| Crystal | Space group | Functional | Co 3d PDOS at E$_F$ (states/eV/Co atom) | Ni 3d PDOS at E$_F$ (states/eV/Ni atom) | Ir 5d PDOS at E$_F$ (states/eV/Ir atom) |
|---|---|---|---|---|---|
| Co$_3$Ni$_2$Ir$_3$ | C2/m, #12 | r2SCAN meta-GGA | 1.19 | 0.99 | 0.96 |